DFT results

According to DFT (LDA), tetragonal ZnHfN2 (zinc hafnium nitride) in I-42d has a lowest optical phonon at the zone centre (negative if imaginary) of 129.7 cm⁻¹. According to PET-OMat-S (machine-learned potential), cubic intermetallic TiRuNiAl in F-43m has a lowest optical phonon at the zone centre (negative if imaginary) of 187.7 cm⁻¹.